Computed values

1. monoclinic HfO2 [P21/c], Ca on Hf's site next to S on O's site, charge +4, at a 3-fold site of O, C1 symmetry: RPBE at r2SCAN's lattice (remark: the structure may be metastable in r2SCAN) mean separation of the defect's sulfur atom from 3 neighbouring oxygen atoms 1.592 Å